Formula; Space group; Method; Formation energy per atom [eV per atom]
trigonal intermetallic PdNi6Sn4; P3m1; PBEsol; -0.2
hexagonal ordered Sc1.5In0.5N; P6_3/mmc; PBEsol; -1.6